When an O atom (bonded to 3 Ga and 1 Zn; 2.88 Å from the defect) at an O vacancy (charge 0; the missing O was bonded to 2 Ga and 2 Zn; nearest metals Ga at 1.6 Å, Ga at 1.8 Å, Zn at 2.5 Å, Zn at 2.6 Å and Zn at 2.8 Å) in amorphous ternary oxide containing gallium and zinc in a mole ratio of 2 to 1 is calculated with LAK on r²SCAN geometries (remark: such values missed their lab check; a learned potential made the glass), the oxygen-17 quadrupolar coupling C_Q is -1.73 MHz.
When a surface Ti atom (bonded to 5 O, and to O of the adsorbate; 0.9 Å below the adsorbate-free surface's top heavy atom; one of 2 alike) beside intact adsorbed W(CO)6 on clean (101)-oriented anatase-type TiO2 surface (surface concentration Γ = 0.86 nm⁻²) is calculated with r²SCAN on r²SCAN+rVV10 geometries (remark: less sure, as electrons probably drifted into a level that the hole pulls down), the Bader charge on core-ionised Ti, counting the hole's positive charge is 2.06 e.